- near-interface V_Ga at SiO2/GaN(1-100), 3.4 Å into the GaN from interface 2, at a site bonded to 4 N: TASK (remark: one site in one model; a metastable level in HSE06; a broken-symmetry spin state; the same calculation in HSE06 missed its lab check) transition level above valence band of GaN (+1/0) 0.10 eV
- cubic trimolybdenum silicide (Pm-3n, cubic), vacancy-assisted vanadium migration, on Mo's site, paired with a vacancy of Mo: PBEsol on r2SCAN geometries (remark: the same calculation in r2SCAN missed its lab check) activation energy of diffusion at a fixed vacancy concentration 3.01 eV
- (101) surface of α-cristobalite SiO2 bearing 2.4 trimethylsiloxy and 2.4 OH groups per square nanometer, C atom (in a molecule with no bond to the surface; bonded to 3 H and O; C-O 1.41 Å) of intact adsorbed Hf(OMe)4, coverage 0.61 per nm²: HSE06 ΔSCF on r2SCAN+rVV10 geometries (remark: its lab check passed, but had no case like this; one of several forms of this termination) core-level C 1s binding energy (from the vacuum level of the adsorbate-free surface, calibrated to one measured line) 290.61 eV
- wurtzite GaN (P63mc), Al on Ga's site next to Ca on Ga's site, charge 0, spin 1/2, about C1 symmetry, nucleus: Ga with 4 N at 1.92 to 1.98 Å, 1.98 Å from the atom with the most spin: DD-PBE0 on HSE06 geometries quadrupole coupling eQVzz/h of ⁶⁹Ga 24.3 MHz, net spin on the atom (in its Voronoi cell) -0.005 electrons